First-principles data

HSE06 on r2SCAN geometries predicts that a Zn atom (neighbours O at 1.93, 1.95, 2.03, 2.27 and 2.37 Å; nearest metal Zn at 2.99 Å; 3.49 Å from the defect) at an O vacancy (charge +1; the missing O was bonded to 1 In, 1 Ga and 2 Zn; nearest metals Ga at 1.8 Å, In at 2.0 Å, Zn at 2.1 Å, Zn at 2.1 Å and Zn at 3.5 Å) in amorphous In-Ga-Zn oxide (In:Ga:Zn = 1:3:6) (remark: not checked against measurements; a learned potential made the glass; the isotropic part lacks core polarization; this form is never the stable one in HSE06) has a contact hyperfine coupling to the Zn-67 nucleus of 14.2 MHz, a smallest-magnitude principal value of the ⁶⁷Zn hyperfine tensor of 13.5 MHz, a principal ⁶⁷Zn HFCC (middle in magnitude) of 13.6 MHz and a ⁶⁷Zn hyperfine tensor eigenvalue of greatest magnitude of 15.5 MHz.
rev-vdW-DF2 gives the conversion of adsorbed WOF4 and adsorbed SiH3 into adsorbed WOF3 and adsorbed SiH3F on Si-terminated tetragonal WSi2(112) (remark: this method missed its lab check; the path may rise further; only an estimate, as no saddle converged) an activation barrier with respect to the separately adsorbed reactants of 0.18 eV.
ωB97M-V//ωB97X-D3(BJ) gives dissociative electron attachment to gas-phase Si(SiCl3)Cl2 producing SiCl2⁻ and SiCl3 (remark: not checked against measurements) a reaction threshold energy from thermochemistry at 0 K of 0.34 eV.
RPBE//rev-vdW-DF2 predicts that the reaction Ru(hfac)2(CO)* → Ru(hfac)2* + CO* on Ru(0001) (hfac: hexafluoroacetylacetonate) (remark: a much lower path may exist) has a transition-state energy relative to the adsorbed reactant of 0.08 eV.
scalar-relativistic PBE0 gives an isolated neutral Ge–Pd atom pair (lowest electronic state found, relative to the separated-atom limit) (remark: not checked against measurements) an interaction energy ΔE_int at 1.3 Å of 37.31 eV, an interaction energy ΔE_int at 1.4 Å of 22.00 eV, an interaction energy ΔE_int at 1.5 Å of 12.29 eV, an interaction energy ΔE_int at 1.6 Å of 6.185 eV, an interaction energy ΔE_int at 1.8 Å of 0.022 eV and an interaction energy ΔE_int at 2 Å of -2.107 eV.
ωB97M-V//ωB97X-D3(BJ) predicts that the dissociation of GeClBr3 into GeClBr2 and Br in the gas phase (remark: not checked against measurements) has a bond dissociation energy at 0 K of 3.01 eV.
RPBE predicts that elemental silicon (Si) (Fd-3m) (under negative hydrostatic pressure) has a mean stress σ_m in hydrostatic tension at 0.8% mean normal strain of 1.93 GPa, a mean stress σ_m in hydrostatic tension at 2% mean normal strain of 4.44 GPa, a mean stress σ_m in hydrostatic tension at 4% mean normal strain of 7.71 GPa, a mean stress σ_m in hydrostatic tension at 6% mean normal strain of 10.0 GPa, a mean stress σ_m in hydrostatic tension at 8% mean normal strain of 11.6 GPa and a mean stress σ_m in hydrostatic tension at 10% mean normal strain of 12.6 GPa.
HSE06 on r2SCAN geometries predicts that an O atom (bonded to 3 In at 2.07 to 2.18 Å) in amorphous InGaZnO_x (In/Ga/Zn molar ratio 10/1/1) (undefected host, quenched structure no. 1) (remark: such values missed their lab check; a learned potential made the glass) has a ¹⁷O quadrupolar coupling constant C_Q of 5.87 MHz.